First-principles data

| formula | symmetry | method | remark | alloy formation enthalpy from the P21/m parent compounds CsHgBrI2 and CsHgBrCl2 [meV/atom] |
|---|---|---|---|---|
| CsHgBrICl | #11 | r²SCAN | doubtful: the cell and its end members may not have kept one structure | 2.506 |